First-principles data

a single Pt adatom on Ta(110) under 3% of biaxial tension by RPBE (remark: the same calculation in r2SCAN+rVV10 missed its lab check on metal adatoms) → adsorption energy from the free atom (negative if bound) -6.534 eV
Cl monomer on Al(110) by r²SCAN+rVV10 (remark: not checked against measurements) → adsorption energy from the free atom (negative if bound) -4.023 eV
isolated W adatom on a pseudomorphic Rh monolayer on Ir(111) by PBEsol (remark: the same calculation in r2SCAN+rVV10 missed its lab check on metal adatoms; the added element's arrangement is assumed) → adsorption energy from the free atom (negative if bound) -7.134 eV
single Mo adatom on I-covered Ru(0001) (θ_I = 0.25 ML) by PBEsol (remark: the same calculation in r2SCAN+rVV10 missed its lab check on metal adatoms; the added element's arrangement is assumed) → adsorption energy from the free atom (negative if bound) -5.735 eV
a single Nb adatom on bare InAs(110) by PBEsol (remark: the same calculation in r2SCAN+rVV10 missed its lab check on metal adatoms; the adatom is metastable, as it's lower once it enters or rearranges the surface; it lies within the top layers, so is no ordinary adatom; functionals disagree on its spin) → adsorption energy from the free atom (negative if bound) -4.778 eV
Ir monomer on Mo(100) by RPBE (remark: the same calculation in r2SCAN+rVV10 missed its lab check on metal adatoms; a lower site may have been missed; the program warned about an electronic state) → adsorption energy from the free atom (negative if bound) -6.956 eV
isolated Co adatom on Cu(110) under 1.5% biaxial tensile strain by r²SCAN+rVV10 (remark: this method missed its lab check on metal adatoms; the adatom is metastable, as it's lower once it enters or rearranges the surface) → adsorption energy from the free atom (negative if bound) -3.798 eV
Bi adatom on single-layer 1T-PtSe$_{2}$ by rev-vdW-DF2 (remark: the same calculation in r2SCAN+rVV10 missed its lab check on metal adatoms) → adsorption energy from the free atom (negative if bound) -0.850 eV
Zn monomer on Ag(100) by PBEsol (remark: the same calculation in r2SCAN+rVV10 missed its lab check on metal adatoms) → adsorption energy from the free atom (negative if bound) -1.340 eV
Mn/ML-WS$_{2}$ (single adatom) at 1.5% biaxial tension by rev-vdW-DF2 (remark: the same calculation in r2SCAN+rVV10 missed its lab check on metal adatoms; a closer site of lower spin may have been missed; functionals disagree on its spin) → adsorption energy from the free atom (negative if bound) -0.650 eV
lone silicon adatom on a hexagonal BN monolayer by HSE06+D3(BJ)//r²SCAN+rVV10 (remark: not checked against measurements) → adsorption energy from the free atom (negative if bound) -0.787 eV
a single H adatom on bare cubic TaN(100), distorted by r²SCAN+rVV10 (remark: not checked against measurements; the slab's magnetism may be an artefact; a soft, vacancy-free slab, unlike the real crystal) → adsorption energy from the free atom (negative if bound) -2.908 eV
single Pd adatom on 1L-MoTe$_{2}$ by rev-vdW-DF2 (remark: the same calculation in r2SCAN+rVV10 missed its lab check on metal adatoms) → adsorption energy from the free atom (negative if bound) -2.521 eV